Simulation summary

| Formula | Space group | Theory | Remark | K/G | Longitudinal wave velocity [km s⁻¹] | vt [km s⁻¹] | vm [km s⁻¹] | θD [K] | Minimum lattice thermal conductivity κ_min [W m⁻¹ K⁻¹] |
|---|---|---|---|---|---|---|---|---|---|
| hexagonal Ba3Sr3Sb2P4 | P-62m | r²SCAN+rVV10 | - | 1.90 | 4.02 | 2.24 | 2.49 | 230 | 0.45 |
| tetragonal Ba2RhPdGe | P4/nmm | DFT-r2SCAN | metallic, and in good metals electrons carry most of the heat | 2.50 | 3.15 | 1.61 | 1.80 | 174 | 0.37 |